Calculated properties

compound, case, method, remark, result
amorphous SiO2 surface at a coverage of 4.1 Si-CH3 groups per nm², "C atom (in a molecule with no bond to the surface; bonded to O and Co; one of 6 alike) of intact adsorbed dicobalt hexacarbonyl tert-butylacetylene, θ = 0.69 nm⁻²", r²SCAN ΔSCF on r²SCAN+rVV10 geometries, "not checked against measurements; one small patch, and a learned potential made the glass", initial-state part of the C 1s shift (relative to C bonded to O and Co in gaseous CCTBA) -0.32 eV
bare Ru(0001), "C atom (bonded to 3 H and O; one of 4 alike) of intact adsorbed Hf(OMe)4, coverage 0.99 per nm²", r²SCAN ΔSCF on r²SCAN+rVV10 geometries, not checked against measurements, "initial-state part of the C 1s shift (relative to C bonded to 3 H and O in gaseous Hf(OMe)4, after adding the adsorbate-free surface's work function) 1.17 eV"
O(2×1)/Mo(110) with threefold-hollow adsorption at θ_O = 0.5, "C atom (bonded to 2 H and 2 C; one of 2 alike) of intact adsorbed BuOH, θ = 0.89 nm⁻²", r²SCAN ΔSCF on r²SCAN+rVV10 geometries, not checked against measurements, "initial-state part of the C 1s shift (relative to C bonded to 2 H and 2 C in gaseous BuOH, 1.52 and 1.52 Å from its heavy neighbours, after adding the adsorbate-free surface's work function) 1.26 eV"
TiN(111) with a mixed O/OH termination (O:OH = 2:1) filling all sites of the next N layer, "C atom (in C4H8O; bonded to 2 H and 2 C; one of 2 alike) of reacted butanal (turned into C4H9O2 (with OH from the slab, on Ti)), θ = 1.08 nm⁻²", r²SCAN ΔSCF on r²SCAN+rVV10 geometries, not checked against measurements; an idealized termination; other products may be lower, "initial-state part of the C 1s shift (relative to C bonded to 2 H and 2 C in gaseous butanal, 1.52 and 1.52 Å from its heavy neighbours, after adding the adsorbate-free surface's work function) -0.86 eV"
amorphous Al2O3 with 7.2 OH per nm², "C atom (bonded to 2 H and 2 C; C-C 1.48 to 1.52 Å) of intact adsorbed butanal, coverage 0.90 per nm²", r²SCAN ΔSCF on r²SCAN+rVV10 geometries, "not checked against measurements; one small patch, and a learned potential made the glass; the surface is metastable, as it has a lower form", "initial-state part of the C 1s shift (relative to C bonded to 2 H and 2 C in gaseous butanal, 1.50 and 1.52 Å from its heavy neighbours) 1.02 eV"
"Si(100)-(2×1) with every dimer capped by one OH and one H, the OH groups aligned on one side of the row", "C atom (in C5H9N2, which has no bond to the surface; bonded to H and 2 N) of reacted 1,3-dimethylimidazol-2-ylidene (turned into C5H9N2 (with H from the slab, with no bond to the surface)), θ = 0.85 nm⁻²", r²SCAN ΔSCF on r²SCAN+rVV10 geometries, not checked against measurements; other products may be lower, initial-state part of the C 1s shift (relative to C bonded to 2 N in gaseous IMe) 3.08 eV
bare RuAl(110), "C atom (in C5H5Mg; bonded to H, 2 C and Mg; one of 5 alike) of reacted MgCp2 (split into C5H5Mg (on Al and Ru) and C5H5 (on Ru)), coverage 1.00 per nm²", r²SCAN ΔSCF on r²SCAN+rVV10 geometries, not checked against measurements; other products may be lower, "initial-state part of the C 1s shift (relative to C bonded to H, 2 C and Mg in gaseous MgCp2, after adding the adsorbate-free surface's work function) 0.69 eV"
m-zirconia, "magnesium–carbon defect pair (MgZr–CO), charge +2, on the O site with 3 Zr at 2.05 to 2.16 Å, atom: C with 2 O at 1.31 to 1.34 Å, 1 Mg at 2.35 Å and 2 Zr at 2.43 to 2.65 Å, part of the defect", r²SCAN ΔSCF, such values missed their lab check, "initial-state component of the C 1s XPS chemical shift, referenced to the carbon interstitial in the +4 charge state -3.21 eV"